At the r2SCAN-L level, PbTiO3 (No. 11) (-1.5% biaxial strain in the (100) plane) shows a theoretical smallest direct gap of 3.176 eV.
According to DD-RSH-CAM, MgNiO2 (No. 47) (-3% uniaxial strain along [001]) has a largest spin moment on one atom of 1.806 μB.